According to HSE06-D3(BJ)//r2SCAN+rVV10, the reaction O-H* + SiMe3(NMe2) → O-SiMe3* + HNMe2 (SiMe3(NMe2) = (dimethylamino)trimethylsilane) on methylated amorphous SiO<sub>2</sub> as a model for SiOCH, with 2.8 Si–CH<sub>3</sub> nm⁻² and 1.4 OH nm⁻² (1.45 nm² surface unit cell) (remark: not checked against measurements; one patch of a glass that a learned potential made; the slab may have a lower form) has an energy of the adsorbed products relative to the separated reactants of -1.53 eV, a reaction energy from the separated reactants to the separated products of -1.07 eV and an energy required to desorb the gaseous product of 0.46 eV.

According to rev-vdW-DF2//r2SCAN+rVV10, the reaction O-H* + Ta(NMe2)5 → O-Ta(NMe2)4* + HNMe2 (Ta(NMe2)5 = pentakis(dimethylamido)tantalum) on a-HfO<sub>2</sub> with an OH site density of 6.7 sites/nm² (1.19 nm² surface unit cell) (remark: not checked against measurements; one patch of a glass that a learned potential made) has an energy of the adsorbed products relative to the separated reactants of -1.29 eV, a reaction energy from the separated reactants to the separated products of -0.62 eV, an overall reaction energy, separated reactants to separated products (annealed surface) of -1.23 eV and an energy required to desorb the gaseous product of 0.67 eV.